diamond cubic Si (Fd-3m), Ge on Si's site next to interstitial Co, charge +1, spin 1, about C2v symmetry, nucleus: Si with 3 Si at 2.35 Å and 1 Ge at 2.39 Å, 4.58 Å from the atom with the most spin, mean of 2 alike
functional: r²SCAN on HSE06 geometries
remark: the isotropic part lacks core polarization
isotropic ²⁹Si hyperfine coupling a: -4.19 MHz
axial ²⁹Si hyperfine coupling b (A∥ = a + 2b): -0.73 MHz

4H-silicon carbide, complex formed by substitutional As on the Si site and substitutional O on the C site (AsSi–OC), 4H polytype, charge +2, spin 1/2, on the hexagonal site of C and the quasi-cubic site of Si, about Cs symmetry, nucleus: Si with 4 C at 1.86 to 1.89 Å, 2.97 Å from the atom with the most spin, mean of 2 alike
functional: PBEsol on HSE06 geometries
remark: the isotropic part lacks core polarization
isotropic ²⁹Si hyperfine coupling a: -28.9 MHz
axial ²⁹Si hyperfine coupling b (A∥ = a + 2b): -3.12 MHz

β-silicon nitride, substitutional Mn on the Si site (MnSi), charge 0, spin 3/2, about Cs symmetry, nucleus: Si with 4 N at 1.73 to 1.75 Å, 3.1 Å from the atom with the most spin, mean of 2 alike
functional: HSE06
remark: the isotropic part lacks core polarization
isotropic ²⁹Si hyperfine coupling a: -7.83 MHz
axial ²⁹Si hyperfine coupling b (A∥ = a + 2b): -0.92 MHz